Compound & Symmetry & Method & Formation energy from the elements [eV per atom] \\
\hline
Rb3KZn2Pb2 & Pm & PET-OMAD-S (machine-learned potential) & -0.1 \\